| formula | symmetry | system | method | result |
|---|---|---|---|---|
| trigonal CuSi2P3 | P3m1, No. 156 | germanium on the phosphorus site (Ge_P) (next to 4 Si), substituted fraction x = 1/12 | PBE+D3 | electronic density of states near the Fermi level (within about 0.4 eV) 0.327 states/eV per atom |
| monoclinic Ca4SnPbO8 | P2/m, No. 10 | - | mBJ | harmonic average of the effective mass of holes over crystal directions 3.106 mₑ |